Q: What does hybrid DFT (HSE06) give for Cu_Y in cubic yttria (Ia-3, No. 206) (charge +1, spin 1/2, on the Y site with 6 O at a mean 2.28 Å, about C1 symmetry, nucleus: Y with 6 O at 2.21 to 2.44 Å, 2.33 Å from the atom with the most spin) (remark: hardly checked against measurements for such a metal; the isotropic part lacks core polarization)?
A: The ⁸⁹Y hyperfine A-tensor eigenvalue of smallest magnitude is 5.68 MHz, the ⁸⁹Y HFC principal value (middle in magnitude) is 5.94 MHz and the largest-magnitude principal value of the ⁸⁹Y hyperfine tensor is 6.38 MHz.

Q: What does hybrid DFT (HSE06) give for Y on Hf's site next to interstitial H in HfO2 (Pca21) (charge +1, spin 1/2, about C1 symmetry, nucleus: Y with 8 O at 2.14 to 3.06 Å and 1 H at 2.75 Å, part of the defect, 2.39 Å from the atom with the most spin) (remark: the electron may be partly the host's own; the isotropic part lacks core polarization)?
A: The ⁸⁹Y hyperfine A-tensor eigenvalue of smallest magnitude is 0.21 MHz, the ⁸⁹Y HFC principal value (middle in magnitude) is 1.81 MHz and the largest-magnitude principal value of the ⁸⁹Y hyperfine tensor is 1.89 MHz.